Simulation summary

Task: estimate the PBEsol result for Co3GeSnS2 (R-3m) (-1.5% biaxial strain in the (0001) plane).
Answer: density of states within about 0.2 eV of the Fermi level 0.632 states/eV per atom, largest spin moment on one atom 0.000 μB, energy relative to the unstrained cell 4.661 meV/atom and mean in-plane stress, positive in tension -3.587 GPa

Task: estimate the WC result for an ultrathin sheet of TiVZr2Se8 (remark: doubtful).
Answer: density of states within about 0.2 eV of the Fermi level 0.388 states/eV per atom

Q: What does r²SCAN give for MoRuN2 (R-3m) (external pressure of 8 GPa)?
A: The change in volume is -2.239 %.

Q: What does vdW-DF-C09 give for NaBrF6 (R-3)?
A: The calculated smallest direct gap is 3.319 eV.

Q: What does PBEsol give for γ′-Ni4N?
A: The magnetic moment is 0.3 μB per atom.

Task: estimate the PBEsol result for SrCaMg4 (P63mc).
Answer: density of states within about 0.4 eV of the Fermi level 0.749 states/eV per atom

Task: estimate the rSCAN result for W2S3Se (P3m1) (+1% biaxial strain in the (0001) plane, other dimensions held).
Answer: calculated band gap 0.8 eV

Q: What does PBE give for Cr2WNbN2 (P4mm)?
A: The density is 10.30 g/cm³ and the mean distance to the nearest neighbour is 2.064 Å.

Task: estimate the r²SCAN+rVV10 result for RuCoPd2Si8 (P4mm).
Answer: density of states within about 0.4 eV of the Fermi level 0.279 states/eV per atom

Q: What does r²SCAN give for orthorhombic ZnSiN2 (Pna21) (external pressure of 20 GPa)?
A: The volume is 10 Å³ per atom.

Q: What does PBE give for GaAl2As3 (I-4m2) (-2% biaxial strain in the (001) plane)?
A: The lattice constant a is 3.981 Å, the lattice constant c is 17.48 Å, the density is 4.177 g/cm³, the mean distance to the nearest neighbour is 2.465 Å, the shortest distance from Al to its first shell of neighbours is 2.463 Å and the longest distance from Al to its first shell of neighbours is 2.466 Å.

Task: estimate the MS2 result for rocksalt HgTe (Fm-3m) (external pressure of 0.5 GPa).
Answer: density of states within about 0.2 eV of the Fermi level 0.524 states/eV per atom, mean Fermi velocity 8.815 10⁵ m/s and enthalpy relative to the P3221 structure 33.24 meV/atom

Task: estimate the PET-OMat-S (machine-learned potential) result for AuNa3Cl4 (I4/mmm).
Answer: volume 23 Å³ per atom

Q: What does PET-OMat-S (machine-learned potential) give for ordered Ta0.5Nb0.5C (P-6m2) (+1.5% biaxial strain parallel to (10-10))?
A: The volume is 12 Å³ per atom.

Q: What does PBE give for TiVC2 (Fd-3m)?
A: The density is 5.324 g/cm³, the mean distance to the nearest neighbour is 2.112 Å and the lattice constant a is 8.495 Å.

Task: estimate the PBEsol result for VMoTe2Se2 (P3m1) (+1.5% biaxial strain parallel to (0001)).
Answer: magnetic moment 0.1 μB per atom

Task: estimate the PBE result for TaTiSr2O6 (P4/mmm) (uniaxial strain ∥ [100]: -1.5%).
Answer: density of states within about 0.2 eV of the Fermi level 0.217 states/eV per atom, energy relative to the unstrained cell 3.101 meV/atom and uniaxial stress, positive in tension -5.066 GPa

Task: estimate the rev-vdW-DF2 result for Na4Br3Cl (Pm-3m) (at 0.5 GPa).
Answer: hole mass (harmonic mean over directions) 1.008 m_e

Q: What does r²SCAN give for 3C-SiC (F-43m)?
A: The hole mass (harmonic mean over directions) is 0.477 m_e.
Experimentally, it has a hole mass of 0.45 m_e (3C).

Q: What does r²SCAN give for Ga3As2Bi (I-4m2)?
A: The bulk modulus is 59 GPa.

Task: estimate the PET-OMAD-S (machine-learned potential) result for MoTaN2 (P-3m1) (+0.8% biaxial strain parallel to (10-10)).
Answer: energy relative to the unstrained cell 2.769 meV/atom and mean in-plane stress, positive in tension 5.414 GPa

Task: estimate the PBEsol result for FeSi (F-43m).
Answer: magnetic moment 0.5 μB per atom
Measurements on FeSi (phase not stated) find a saturation moment per atom of 0.1 μB (5 K, disordered alloy, per Fe atom, magnetisation measurements).

Task: estimate the PBEsol result for LuGaO3 (P63/mmc).
Answer: hole mass (harmonic mean over directions) 1.123 m_e

Task: estimate the rev-vdW-DF2 result for VFeN2Cl2 (P-6m2) (uniaxial strain ∥ [1-100]: -1%).
Answer: lattice constant a 3.152 Å, lattice constant c 10.55 Å, density 3.736 g/cm³, mean distance to the nearest neighbour 2.042 Å, shortest distance from Fe to its first shell of neighbours 2.409 Å and longest distance from Fe to its first shell of neighbours 2.415 Å